compound & symmetry & system & method & result \\
\hline
NiPtGeSi & Pmn2$_{1}$, No. 31 & - & DFT (PBEsol) & energy of formation -0.52 eV/atom \\
InAlPSb & R3m & (11-20) surface, 8.4 Å film & r2SCAN meta-GGA & ionization energy 5.14 eV \\